Task: estimate the hybrid DFT (HSE06) result for CrAsSe (space group Pca21) (spins 90° spiral).
Answer: computed bandgap 1.74 eV

Task: estimate the MACE-MPA-0 (machine-learned potential) result for Al6N2P3Sb (space group Pm).
Answer: E_form -0.59 eV per atom

Task: estimate the DFT (LDA) result for Sr2Se3 (space group P-1).
Answer: CBM effective mass 0.29 mₑ

Q: What does RPA@r2SCAN give for ZrGe2 (space group P6222)?
A: The E_form is -0.51 eV per atom.

Task: estimate the DFT (r2SCAN) result for ScSn2TaO6 (space group Fm-3m).
Answer: computed minimum direct energy gap 2.220 eV

Q: What does DFT (r2SCAN) give for ZnInGaSe3Te (space group P1) (+2.4% uniaxial strain along [100])?
A: The volume per atom is 28.0 Å^3/atom.

Task: estimate the BLYP result for Ruddlesden-Popper Sr2HfO4 (space group I4/mmm).
Answer: volume per atom 16.0 Å^3/atom

Task: estimate the DFT (PBEsol) result for FeHgO (space group C2/m) (no spin) (remark: doubtful).
Answer: energy relative to the ferromagnetically initialized state 268.0 meV per Fe atom

Task: estimate the r2SCAN+rVV10 result for TlCuSe (space group P4/nmm).
Answer: volume per atom 22.4 Å^3/atom

Q: What does r2SCAN+D3(BJ) give for TiW3S7Te (space group P3m1)?
A: The density ρ is 6.922 g/cm3, the average nearest-neighbor distance is 2.438 Å, the lattice constant a is 3.245 Å, the c is 25.03 Å and the mean distance between the titanium site and the 6 closest atoms is 2.408 Å.

Q: What does SevenNet-0 (machine-learned potential) give for NbMoCo3Al3 (space group Pmm2)?
A: The lowest q = 0 optical phonon frequency ν_opt (minus sign if imaginary) is -32.79 cm-1.

Task: estimate the DFT (PBEsol) result for LaFe4Al8 (space group I4/mmm) (at 5 GPa).
Answer: polycrystalline transverse sound velocity 4.303 km s⁻¹ and elastic Debye temperature θD 586.3 K